Formula; System; Method; Remark; Transition-state interatomic distance of the H–O bond made in the reaction [Å]; TS bond length of the N–H bond that is cleaved [Å]; TS bond length of the Ga–O bond that is cleaved [Å]; Lower-bound estimate of the transition structure's imaginary frequency [cm-1]
(0001)-oriented GaN with a surface that is 2×2 reconstructed with N adatoms and otherwise covered by adsorbed hydrogen; reaction OH* + H* → H2O(g) (recombinative desorption) at an adatom and the nearest rest atom (N-H and Ga-OH), lateral cell area of 1.05 nm²; r2SCAN+rVV10; the saddle may be that of another motion; 0.97; 2.94; 2.16; 361